Simulation summary

With RPBE//rev-vdW-DF2, we obtain for BH3* → BH2* + H* on Mo(110) precovered with 8.9 Cl/nm² (1.12 nm² cell) (remark: not checked against measurements; the layer rearranges into a higher form than its reference, and a lower one may exist) a ΔE_r (each adsorbed species calculated separately) of -0.14 eV.